DFT results

1. WVSi4 (P4/nmm): DFT (PBEsol) mean atomic volume 13.0 Å^3/atom
2. GeSi7C2 (R3m), -3% biaxial strain in the (0001) plane: r2SCAN meta-GGA lowest optical phonon frequency at Γ (imaginary shown as negative) 81.26 cm-1
3. AlRh2NiC (P4/mmm): HSE06 hybrid DFT mean atomic volume 11.9 Å^3/atom
4. CaZnP (C2/m): PET-MAD-S 1.6+D3(BJ) (machine-learned potential) lowest optical phonon frequency at Γ (imaginary shown as negative) 110.5 cm-1
5. kesterite Cu2CdGeS4 (I-4): PET-OMat-S (machine-learned potential) shear modulus (VRH average) 27.42 GPa, Young's modulus E in the Hill approximation 72.45 GPa, C11 89.58 GPa, C12 54.70 GPa, C13 57.10 GPa, C33 91.19 GPa
6. Pt3S2Se4 (P3m1): rVV10 lowest optical phonon frequency at Γ (imaginary shown as negative) 28.74 cm-1
7. pyrite-type SiN2: r2SCAN meta-GGA (remark: without LO-TO splitting) top zone-centre optical mode 1021 cm-1
8. Sr2ScSbO6 (Fm-3m): DFT (PBEsol) shear modulus (VRH average) 97.44 GPa, Young's modulus E in the Hill approximation 241.9 GPa, C11 308.4 GPa, C12 79.65 GPa, C44 87.54 GPa, max. Γ phonon freq. (computed cell) 809.0 cm-1
9. Ti2MnFeRu4 (I4/mmm): PET-OMat-S (machine-learned potential) lowest optical phonon frequency at Γ (imaginary shown as negative) 97.24 cm-1
10. Ta10VMo (C2/m): HSE06 hybrid DFT DOS near EF (about ±0.4 eV) 0.959 states/eV per atom
11. Pb2HfTiO6 (Imm2): r2SCAN meta-GGA hole effective mass (harmonic mean over directions) 1.221 m₀, shear modulus (VRH average) 53.02 GPa, Young's modulus E in the Hill approximation 138.7 GPa, Poisson's ratio (Voigt–Reuss–Hill average) 0.308, vL (polycrystal) 4.703 km/s
12. CaCdAg4S4 (C2/m): HSE06 hybrid DFT average nearest-neighbor distance at the 6-coordinate Cd site 2.811 Å
13. LaYS2 (R3m): AM05 heat of formation -2.03 eV per atom
14. Ti3Sn (Pm-3m), -0.5% uniaxial strain along [111]: PET-MAD-S 1.6 (machine-learned potential) total energy per atom referenced to zero strain 0.270 meV atom⁻¹, uniaxial stress (+ tensile, − compressive) -0.888 GPa
15. BeZnGe2As4 (I-4), -1% uniaxial strain along [110]: MN12-SX theoretical smallest direct gap 1.191 eV
16. PtTlF6 (C2/m): r2SCAN+rVV10 (remark: without LO-TO splitting) top zone-centre optical mode 598 cm-1
17. SrCuSbF (P4/nmm): HSE06 hybrid DFT (remark: without LO-TO splitting) top zone-centre optical mode 299 cm-1
18. K4GaBr5 (I4): DFT (PBEsol) electron band mass 0.59 m₀
19. PtNiSi (P42/mmc): GAM bulk modulus K 185 GPa
20. ZrSi2C3 (Imm2), +1.5% uniaxial strain along [010]: AM05 mean atomic volume 12.1 Å^3/atom
21. Lu2PbI2 (R-3m), -1.5% biaxial strain in the (0001) plane: rVV10 lowest optical phonon frequency at Γ (imaginary shown as negative) 54.02 cm-1
22. Sc2AsPSe8 (P1): r2SCAN+D3(BJ) heat of formation -0.74 eV per atom
23. YInN2 (I41/amd): MVS hole effective mass (harmonic mean over directions) 0.657 m₀
24. Ba2RuRhSi2 (P-4m2): PET-MAD-S 1.6 (machine-learned potential) bulk modulus K 44 GPa